First-principles data

- near-interface Ga dangling bond backed by three N, Si₃N₄ on GaN(11̄00), depth in GaN = 0.6 Å, relative to interface 1: TASK (remark: one site in one model; shallow levels aren't counted) energetically favoured charge state with E_F at the top of the GaN valence band 1 e, stable charge state at the CBM of GaN 0.00 e
- complex of one nitrogen vacancy and 2 hydrogen atoms near the interface of Al₂O₃ on GaN(0001), N-face GaN(0001̄)/Al₂O₃, interface no. 2, 6.2 Å on the GaN side: HISS (remark: one site in one model; shallow levels aren't counted; the passivant doesn't stay bonded at the defect) energetically favoured charge state with E_F at the top of the GaN valence band 3 e, stable charge state at the CBM of GaN -1 e
- V_N–O complex near the HfO₂/GaN(0001) interface, Ga-face GaN(0001)/HfO₂, interface no. 1, 1.5 Å on the GaN side: HSE06 (remark: one site in one model; shallow levels aren't counted; its depth differs with its charge) energetically favoured charge state with E_F at the top of the GaN valence band 1 e, stable charge state at the CBM of GaN -1 e